According to PET-OMAD-S (machine-learned potential), Ca2CdBi2 in Cmc2_1 has a V/N of 30.0 Å3/atom.

At the DFT (PBEsol) level, TiNb5Ge2 in Amm2 shows a V/N of 16.5 Å3/atom.

According to AM05, Li2TlAsSe4 in I-42m has a V/N of 25.1 Å3/atom.

At the SevenNet-0 (machine-learned potential) level, Li4Ba4Bi3Sb in I4mm shows a V/N of 32.1 Å3/atom.

At the PET-MAD-S 1.6 (machine-learned potential) level, ordered Mg0.25Cd0.25Zn0.5Te in P3m1 shows a V/N of 31.4 Å3/atom.

According to MACE-MPA-0 (machine-learned potential), Cu2Sb3 in R-3c has a V/N of 22.2 Å3/atom.

According to DFT (PBEsol), Rh4Ni in I4/m has a V/N of 12.9 Å3/atom.

At the DFT (r2SCAN) level, Pt3Cu4 in R3m shows a V/N of 13.4 Å3/atom.

At the SevenNet-0 (machine-learned potential) level, RhPtCoAl3 in P4mm shows a V/N of 13.3 Å3/atom.

According to rev-vdW-DF2, Hf2ZrTaSe8 in Pm has a V/N of 24.0 Å3/atom.

According to PET-OMAD-S (machine-learned potential), Nb4W3Mo4 in C2/m has a V/N of 16.1 Å3/atom.

According to PET-OMAD-S (machine-learned potential), Mg5ZrTa3 in Imm2 has a V/N of 20.3 Å3/atom.

According to DFT (r2SCAN), ordered Mg0.5Cd0.5Te in Pmc2_1 has a V/N of 34.5 Å3/atom.

At the PET-OMat-S (machine-learned potential) level, FeCo5Ga4 in P4/mmm shows a V/N of 11.9 Å3/atom.

According to DFT (r2SCAN), ordered Mg0.8Zn0.2Ag in P4/mmm has a V/N of 17.5 Å3/atom.

At the DFT (PBEsol) level, RuNi4Al5 in C2/m shows a V/N of 12.1 Å3/atom.